Simulation summary

Task: estimate the r2SCAN with spin–orbit coupling result for FeCuSb (P4/nmm).
Answer: orbital moments (spins along c, Fe) 0.064 μB, orbital moments (spins along c, Sb) 0.005 μB, orbital moments (spins along a, Fe) 0.078 μB and orbital moments (spins along a, Sb) 0.005 μB

Task: estimate the r2SCAN with spin–orbit coupling result for MgCd4Te5 (magnesium cadmium telluride) (I-4m2, No. 119).
Answer: undoped Seebeck coefficient with scattering by density of states (600 K) -1057 μV/K

Q: What does r2SCAN+rVV10 shifted to the HSE06 gap give for C14H17ClN2O3 (P-1, No. 2)?
A: The Abbe number is 6.2.

Q: What does HSE06 with spin–orbit coupling give for n-type conduction in half-Heusler SnPtTi (F-43m, No. 216)?
A: The Seebeck coefficient at 900 K (doping 1e+18 per cm³) is -699 μV/K, the Seebeck coefficient at 900 K (doping 1e+19 per cm³) is -585 μV/K, the Seebeck coefficient at 900 K (doping 1e+20 per cm³) is -388 μV/K and the Seebeck coefficient at 900 K (doping 1e+21 per cm³) is -202 μV/K.

Task: estimate the r2SCAN result for gold-197 Mössbauer spectra of AuSiAs (C2, No. 5).
Answer: quadrupole splitting (Au) 5.18 mm/s, field gradient Vzz (Au) 48.6 ×10²¹ V/m² and field gradient's asymmetry (Au) 0.15

Task: estimate the r2SCAN result for the La-Au-Sn compound La3Au2Sn2 (C2/m, No. 12).
Answer: field gradient Vzz (Au) 30.5 ×10²¹ V/m², field gradient's asymmetry (Au) 0.35, quadrupole coupling size (Au) 404 MHz and highest NQR line (Au) 206 MHz

Task: estimate the HSE06 with spin–orbit coupling result for Sn3As2Te2S4 (R-3m, No. 166).
Answer: undoped conductivity over relaxation time (c, 300 K) 0.043 ×10¹⁸ per Ω m s, undoped conductivity over relaxation time (c, 600 K) 0.47 ×10¹⁸ per Ω m s and undoped conductivity over relaxation time (c, 900 K) 1.4 ×10¹⁸ per Ω m s

Task: estimate the r2SCAN result for iridium-193 Mössbauer spectra of La2ZnIrO6 (lanthanum zinc iridium oxide) (R-3, No. 148).
Answer: quadrupole splitting (Ir) -4.44 mm/s, field gradient Vzz (Ir) -26.4 ×10²¹ V/m² and field gradient's asymmetry (Ir) 0.76